formula & space group & system & functional & remark & result \\
\hline
Ga3 O14 Sb1 Si2 Sr3 & P321, #150 & gallium-site indium, 1 of 6 replaced & HSE & - & unit-cell edge length a 8.327 Å; c 5.140 Å; average of the 4 shortest interatomic distances from the doping site 2.049 Å; volume change per atom 1.741 % \\
LaRuGe & P4/nmm & (100) surface, 12.9 Å film & PET-OMat-S (machine-learned potential) & - & γ$_{surf}$ 1.05 J/m^2 \\
Au3 Pd8 & C2/m, #12 & - & DFT-LDA & - & N(E) within ~0.4 eV of E$_{F}$ 1.472 states/eV per atom \\
Cd2 Co6 Si3 Zn1 & Cmmm, #65 & - & GGA-PBEsol & doubtful: it relaxed to a cell whose proportions differ from the given one's by over 8% & N(E) within ~0.4 eV of E$_{F}$ 0.644 states/eV per atom; Hill shear modulus 92.32 GPa; VRH-averaged elastic modulus E 237.7 GPa; maximum zone-centre vibrational frequency of the computational cell 403.1 1/cm; ΔH$_{mix}$ relative to Co$_{2}$ZnSi (P4/mmm) and Co$_{2}$CdSi (P4/mmm) 13.50 meV atom⁻¹; Voigt-Reuss-Hill Poisson ratio ν$_{VRH}$ 0.287 \\
Se3 Te2 Zn5 & R3m, #160 & (11-20) face, 6.2 Å thin film & HSE & - & average nearest-neighbour interatomic distance 2.474 Å; film thickness t from the outermost nuclear positions 4.771 Å; minimum atomic pair distance r$_{min}$ 2.395 Å \\
Cr4 Mg1 Mn1 Se8 & I-4m2, #119 & chromium-site cadmium, 1 of 8 replaced & r²SCAN & - & cell spin magnetic moment 30 μ_B; max. atomic spin moment m$_{s}$ 4.330 μ_B \\
Al1 Ga1 In4 N6 & R3, #146 & neutral nitrogen-site vacancy (next to 1 Ga and 3 In), pure-element reservoirs, 24-atom supercell & r²SCAN+D3(BJ) & - & formation energy 2.07 eV \\
Si3 Zr5 & P-31m, #162 & silicon-site germanium, 1 of 18 replaced & PET-OMat-S (machine-learned potential) & - & ΔE$_{sub}$ 0.02 eV \\
Cu1 Pt1 Sn2 Zn3 & P6$_{3}$/mmc, #194 & - & DFT-LDA & - & N(E) within ~0.4 eV of E$_{F}$ 0.260 states/eV per atom \\
As1 Mo3 P6 Sb1 W1 & Cm, #8 & - & r²SCAN+rVV10 & - & N(E) within ~0.4 eV of E$_{F}$ 0.194 states/eV per atom \\
Mo3 Se6 Te2 Ti1 & Imm2, #44 & selenium-site bromine (next to 3 Mo), 1 of 12 replaced & rVV10 & - & ΔE$_{sub}$ 0.10 eV \\
Li2 O6 Ru1 Sn1 & Pnn2, #34 & - & MACE-MPA-0 (machine-learned potential) & - & incompressibility 88 GPa \\